| Crystal | Space group | Case | Theory | Remark | Density of states within about 0.2 eV of the Fermi level [states/eV per atom] |
|---|---|---|---|---|---|
| FeInSc$_2$(110) | P4/mmm | 9.0 Å slab | r2SCAN | doubtful | 0.865 |